DFT results

Within r²SCAN, SrCaMg4Cu4 (space group P-1) (remark: doubtful: it includes the strain energy of another functional's geometry) is found to have a formation energy of -0.07 eV per atom. Within PBEsol, Re5Ag3 (space group Cmm2) is found to have a formation energy of 0.46 eV per atom. Within r2SCAN+D3(BJ), S2 Se2 Ti1 W1 (space group #187) is found to have a formation energy of -1.02 eV per atom. Within MACE-MPA-0 (machine-learned potential), Y2TiFe3Ge4 (space group C222) is found to have a formation energy of -0.52 eV per atom. Within SG4, Al1 Sb1 (space group #63) is found to have a formation energy of 0.01 eV per atom. Measurements on Al1 Sb1 (sphalerite, F-43m) find a formation enthalpy of -12.44 kcal/mol, or -0.2697 eV/atom (298 K, extrapolated from 800 K with constant ΔCp, solid-electrolyte emf). Within r²SCAN, Ba2MnWO6 (space group I4/mmm) (remark: not the ground state) is found to have a formation energy of -2.80 eV per atom. HfSn2S3Se3 (space group R3) was studied in MACE-MPA-0 (machine-learned potential) (remark: doubtful: it includes the strain energy of another functional's geometry), where its formation energy equals -0.68 eV per atom. Within PET-MAD-S 1.6 (machine-learned potential), Ag9 Pt1 (space group #47) is found to have a formation energy of 0.00 eV per atom.